First-principles data

compound & symmetry & case & method & remark & result \\
\hline
Li6Cd5SnSb4 & I-4 & - & r2SCAN+rVV10 & - & magnetic moment per atom 0.0 μB per atom \\
Nb3Mo2TcAl2 & C2 & - & r2SCAN meta-GGA & - & volume per atom 16 Å³/atom \\
LiSc3Se4 & R-3m & - & Meep, on r2SCAN & - & polarization extinction ratio (PER) of the wire grid at 248 nm 40.4 dB; WGP transmittance at 248 nm 43 % \\
ZrPd2Be3 & P6/mmm & (11-20) surface & r2SCAN+rVV10 & - & surface energy per unit area 2.3 J m-2 \\
PbHfO3 (lead hafnate) & R3c & - & r2SCAN meta-GGA & without LO-TO splitting & highest-frequency Γ mode without LO–TO splitting 807 cm^-1 \\
Ge2Te3 & P1 & - & HSE06 hybrid DFT & - & calculated lowest direct bandgap 1.74 eV \\
Tl3AsS3 & P2_13 & temperature: 300 & Boltzmann equation in PET-MAD, on a structure that the potential relaxed and DFT didn't & - & fractional contribution of the wave-like channel to κph at T = 300 K from the BTE using a machine-learning potential (MLP) 50.97 %; relative contribution of four-phonon processes to the scattering of heat-carrying modes at 300 K, from the Boltzmann transport equation with a machine-learned potential 18.7 %; MLIP-BTE mean free path Λ50 at 50% thermal conductivity accumulation at 300 K 5.3 nm; κL along a at 300 K (MLIP, BTE) 0.32 W/(m K); lattice contribution to the thermal conductivity along b at 300 K (Boltzmann transport, ML interatomic potential) 0.32 W/(m K); lattice contribution to the c-axis thermal conductivity at 300 K from Boltzmann transport theory with a machine learning potential (MLP) 0.32 W/(m K) \\
LiZrSe2 & P6_3/mmc & - & r2SCAN meta-GGA & - & volume per atom 20 Å³/atom \\
Ca2C & Fm-3m & - & HSE06 hybrid DFT & - & calculated lowest direct bandgap 0.83 eV; D_calc 2.48 g/cm³ \\
LiCaAsO4 & P31c & - & r2SCAN meta-GGA & - & calculated lowest direct bandgap 4.80 eV \\
TlInGaPb3 & Pmmn & - & r2SCAN meta-GGA & - & enthalpy of formation 0.0 eV per atom \\
MgNiO3 & R-3 & temperature: 300 & r2SCAN meta-GGA & - & κL along the highest-κ direction at 300 K (r2SCAN, BTE) 27.36 W/(m K); isotopically pure average lattice thermal conductivity at 300 K (r2SCAN, BTE) 25.11 W/(m K); relative weight of four-phonon processes in the scattering of heat-conducting phonons at 300 K (r2SCAN Boltzmann transport) 3.3 %; thermal-conductivity-weighted median phonon mean free path at 300 K from r2SCAN BTE calculations 60.3 nm; κph,a (300 K, r2SCAN BTE) 27.36 W/(m K); lattice thermal cond. κ_latt ∥ b (T = 300 K, r2SCAN, Boltzmann eq.) 27.36 W/(m K) \\